{"compound": "ThMnNi4", "space_group": "Cmmm", "system": "(110) surface", "method": "DFT (r2SCAN)", "remark": "on the Ni side of (110), next to Mn, Ni and Th", "DFT-r2SCAN reaction barrier for N2 dissociation starting from the free molecule and clean surface [eV]": 0.81, "ETS for N2 dissociation in r2SCAN [eV]": 0.81}
{"compound": "fergusonite-type samarium orthotantalate", "method": "DFT (r2SCAN)", "E_form [eV/atom]": -3.5}
{"compound": "Lu2OF4", "space_group": "P42/m", "method": "DFT (r2SCAN)", "theoretical band gap [eV]": 5.5}
{"compound": "Pd5Te", "space_group": "No. 189", "method": "DFT (r2SCAN)", "atomic volume [Å³ per atom]": 16}